Simulation summary

Task: estimate the MS0 result for strontium hexafluoroplumbate (space group P312, #149) (remark: doubtful).
Answer: hole mass (harmonic mean over directions) 6.873 m_e

Q: What does r2SCAN+D3(BJ) give for GeP (space group R3m)?
A: The density is 3.971 g/cm³, the mean distance to the nearest neighbour is 2.332 Å, the lattice constant a is 3.612 Å and the mean distance from the Ge site to its 4 nearest neighbours is 2.364 Å.
As measured, GeP (tetragonal high-pressure phase (distorted NaCl), quenched, I4mm) has a density of 4.9 g/cm³ (X-ray density).

Q: What does HSE06 give for ordered Ta$_{2}$W$_{0.5}$Mo$_{0.5}$ (space group P4/mmm, #123) (remark: doubtful: it includes the strain energy of another functional's geometry)?
A: The formation energy is -0.13 eV per atom.

Task: estimate the HSE06 result for LaTi2Zn (space group P4/mmm) (on the lattice of LaSc2Zn) (remark: doubtful).
Answer: density of states within about 0.2 eV of the Fermi level 1.059 states/eV per atom

Task: estimate the PBEsol result for YCu3AgZn2 (space group Fmm2).
Answer: formation energy -0.21 eV per atom

Q: What does r2SCAN give for Ta3AuZn2 (space group P4/mmm) (remark: without LO-TO splitting)?
A: The highest zone-center phonon frequency is 234 cm⁻¹.

Q: What does r2SCAN give for ZrNbSiC (space group P$\bar{6}$m2, #187)?
A: The density is 6.218 g/cm³, the mean distance to the nearest neighbour is 2.377 Å, the lattice constant a is 3.266 Å, the lattice constant c is 12.96 Å and the mean distance from the Si site to its 12 nearest neighbours is 3.003 Å.

Q: What does r2SCAN+D3(BJ)-ATM give for ordered Sr$_{0.5}$Ca$_{0.5}$ZnCl$_{4}$ (space group I$\bar{4}$, #82)?
A: The hole mass (harmonic mean over directions) is 1.632 m_e and the energy of mixing from SrZnCl4 and CaZnCl4 in the I41/a structure is 3.013 meV/atom.